## ZnGeO3 ilmenite
r2SCAN, of the electrons alone, at long wavelengths results
double refraction: 0.044
index of refraction: 2.006